rev-vdW-DF2 with HSE06 band edges predicts that Ge on As's site in CuAu-ordered GaAlAs2 in P-4m2 (an ordered alloy, with the pure elements as reservoirs) (remark: not checked against measurements) has a formation energy with Fermi level in mid gap of 1.19 eV and a most stable charge with Fermi level in mid gap of -1 e.